Calculations on Hf(OtBu)4 adsorbed on bare W(110) (molecular adsorption, coverage 0.67 nm⁻²) with rev-vdW-DF2 yield a minimum Hf-W distance between adsorbate Hf and surface W of 2.78 angstrom.